Calculated properties

Within DFT-r2SCAN, an O atom (bonded to 1 In, 1 Ga and 1 Zn at 1.89 to 2.00 Å) in a-InGaZnO<sub>4</sub> at a low density of 5.24 g/cm³ (quenched structure 8, no defects) (remark: such values missed their lab check; a learned potential made the glass) is found to have a quadrupole coupling C_Q of ¹⁷O of 5.12 MHz and a field-gradient asymmetry η of 0.45.